Computed values

crystal  theory  remark  result
amorphous Ge13Sb5Se82  r2SCAN+rVV10  a learned potential made the glass; this method failed its lab check; its conductivities tend to be low  thermal conductivity (Allen-Feldman, 100 K) 0.121 W/m-K; thermal conductivity (Allen-Feldman, 150 K) 0.127 W/m-K; thermal conductivity (Allen-Feldman, 200 K) 0.129 W/m-K; thermal conductivity (Allen-Feldman, 250 K) 0.131 W/m-K; thermal conductivity (Allen-Feldman, 400 K) 0.132 W/m-K; thermal conductivity (Allen-Feldman, 500 K) 0.132 W/m-K
amorphous Al0.41Mg0.27Hf0.18Si0.14Ox  r2SCAN+rVV10  a learned potential made the glass; this method failed its lab check; its conductivities tend to be low  thermal conductivity (Allen-Feldman, 600 K) 1.22 W/m-K
amorphous In0.55Ge0.21Sn0.14W0.1Ox  r2SCAN+rVV10  a learned potential made the glass; this method failed its lab check; its conductivities tend to be low  thermal conductivity (Allen-Feldman, 600 K) 0.736 W/m-K
amorphous Sn0.5Ge0.28W0.17Al0.05Ox  r2SCAN+rVV10  a learned potential made the glass; this method failed its lab check; its conductivities tend to be low  thermal conductivity (Allen-Feldman, 100 K) 0.359 W/m-K; thermal conductivity (Allen-Feldman, 150 K) 0.467 W/m-K; thermal conductivity (Allen-Feldman, 200 K) 0.538 W/m-K; thermal conductivity (Allen-Feldman, 250 K) 0.587 W/m-K; thermal conductivity (Allen-Feldman, 400 K) 0.670 W/m-K; thermal conductivity (Allen-Feldman, 500 K) 0.697 W/m-K
amorphous S0.7Sb0.22Ge0.08  r2SCAN+rVV10  a learned potential made the glass; this method failed its lab check; its conductivities tend to be low  thermal conductivity (Allen-Feldman, 100 K) 0.144 W/m-K; thermal conductivity (Allen-Feldman, 150 K) 0.159 W/m-K; thermal conductivity (Allen-Feldman, 200 K) 0.166 W/m-K; thermal conductivity (Allen-Feldman, 250 K) 0.170 W/m-K; thermal conductivity (Allen-Feldman, 400 K) 0.175 W/m-K; thermal conductivity (Allen-Feldman, 500 K) 0.176 W/m-K
amorphous Ga0.89Sn0.11Ox  r2SCAN+rVV10  a learned potential made the glass; this method failed its lab check; its conductivities tend to be low  thermal conductivity (Allen-Feldman, 100 K) 0.487 W/m-K; thermal conductivity (Allen-Feldman, 150 K) 0.656 W/m-K; thermal conductivity (Allen-Feldman, 200 K) 0.769 W/m-K; thermal conductivity (Allen-Feldman, 250 K) 0.848 W/m-K; thermal conductivity (Allen-Feldman, 400 K) 0.973 W/m-K; thermal conductivity (Allen-Feldman, 500 K) 1.01 W/m-K
amorphous silicon calcium oxynitride (Si0.66Ca0.34O1.087N0.382)  r2SCAN+rVV10  a learned potential made the glass; this method failed its lab check; its conductivities tend to be low  thermal conductivity (Allen-Feldman, 600 K) 1.07 W/m-K
amorphous B42Si29H16N13 at 2.162 g/cm³  r2SCAN+rVV10  a learned potential made the glass; this method failed its lab check; its conductivities tend to be low  thermal conductivity (Allen-Feldman, 100 K) 0.368 W/m-K; thermal conductivity (Allen-Feldman, 150 K) 0.531 W/m-K; thermal conductivity (Allen-Feldman, 200 K) 0.639 W/m-K; thermal conductivity (Allen-Feldman, 250 K) 0.712 W/m-K; thermal conductivity (Allen-Feldman, 400 K) 0.825 W/m-K; thermal conductivity (Allen-Feldman, 500 K) 0.859 W/m-K
amorphous Hf0.65Zr0.19Y0.11Ti0.05Ox  r2SCAN+rVV10  a learned potential made the glass; this method failed its lab check; its conductivities tend to be low  thermal conductivity (Allen-Feldman, 600 K) 1.02 W/m-K
an amorphous solid of 15.0% Ga, 20.0% Ge, 65.0% Se by atoms  r2SCAN+rVV10  a learned potential made the glass; this method failed its lab check; its conductivities tend to be low  thermal conductivity (Allen-Feldman, 100 K) 0.152 W/m-K; thermal conductivity (Allen-Feldman, 150 K) 0.164 W/m-K; thermal conductivity (Allen-Feldman, 200 K) 0.170 W/m-K; thermal conductivity (Allen-Feldman, 250 K) 0.173 W/m-K; thermal conductivity (Allen-Feldman, 400 K) 0.176 W/m-K; thermal conductivity (Allen-Feldman, 500 K) 0.177 W/m-K
amorphous hafnium aluminum oxynitride (Hf0.65Al0.35O0.73N0.73)  r2SCAN+rVV10  a learned potential made the glass; this method failed its lab check; its conductivities tend to be low  thermal conductivity (Allen-Feldman, 100 K) 0.359 W/m-K; thermal conductivity (Allen-Feldman, 150 K) 0.504 W/m-K; thermal conductivity (Allen-Feldman, 200 K) 0.624 W/m-K; thermal conductivity (Allen-Feldman, 250 K) 0.718 W/m-K; thermal conductivity (Allen-Feldman, 400 K) 0.879 W/m-K; thermal conductivity (Allen-Feldman, 500 K) 0.931 W/m-K
amorphous Nb0.7Si0.22Ta0.08Ox  r2SCAN+rVV10  a learned potential made the glass; the cells have voids; this method failed its lab check; its conductivities tend to be low  thermal conductivity (Allen-Feldman, 600 K) 0.878 W/m-K